crystal; space group; system; method; remark; result
CsTi11Bi3; P-3m1; -; r²SCAN+rVV10; -; net spin moment 0.00 Bohr magnetons per atom
LaCo9Ge4 (lanthanum cobalt germanide); I4/mcm; -; DFT (r2SCAN); -; bulk modulus K 150 GPa
CdZn2BeTe4 (cadmium zinc beryllium telluride); P-42m; -; G0W0 from r²SCAN (with r²SCAN's spin-orbit coupling added); -; "calculated lowest direct energy gap at the G0W0 level including spin–orbit interaction 2.45 eV; calculated difference between the direct and fundamental band gaps (G0W0+SOC) 0.00 eV"
Na3Mg2TaO6 (sodium magnesium tantalum oxide); C2/m; -; DFT (r2SCAN); -; ΔHf -2.67 eV atom⁻¹
C1 Hf2 S2; P-3m1; -; r²SCAN+rVV10; -; volume per atom 17.9 A^3/atom
LiLuO2 (lithium lutetium oxide); I4_1/amd; -; DFT (r2SCAN); -; calculated bandgap 4.62 eV
CoAlF6 (cobalt aluminum fluoride); Fm-3m; (311) surface plane; DFT (r2SCAN); may be polar; surface energy σ 0.73 J/m²
Ba2NiO4 (barium nickel oxide); I4/mmm; -; DFT (r2SCAN); -; volume per atom 14.6 A^3/atom
Ti2Ge (titanium germanide); P-62m; -; DFT (r2SCAN); -; ΔHf -0.67 eV atom⁻¹
B1 Be2 H1 N3 Nd1; P-62c; -; DFT (r2SCAN); -; ΔHf -1.12 eV atom⁻¹
Sc1 Si1 Te3; P-1; -; r²SCAN+rVV10; -; volume per atom 31.1 A^3/atom
ZrCuSiAs-type LaZnAsO; -; -; r²SCAN+rVV10; -; ΔHf -2.11 eV atom⁻¹